First-principles data

compound; symmetry; case; theory; remark; result
CsK2Na; P4/mmm; -; DFT (PBE); -; "density of states within about 0.4 eV of the Fermi level 0.860 states/eV per atom; energy of mixing from CsK3 and CsNa3 in the P4/mmm structure 3.093 meV/atom"
monoclinic diarsenic tritelluride; C2/m; neutral Te vacancy (site 1 of 3), 30-atom cell, As-rich; PBE+D3(BJ); -; formation energy 1.68 eV
trigonal Cd3ZnSe2Te2; P3m1; neutral Cd on the Se site (next to 3 Cd and 1 Zn), 32-atom cell, from the pure elements; DFT (r2SCAN); doubtful; formation energy 3.84 eV
hexagonal ordered Sn0.5Ge0.5; P63mc; substitutional Sb impurity at the Ge site, 5.56% Sb; DFT (PBE); -; "lattice constant a 4.421 Å; lattice constant c 7.184 Å; mean distance from the doped site to its 4 nearest neighbours 2.881 Å; change in volume per atom 1.889 %"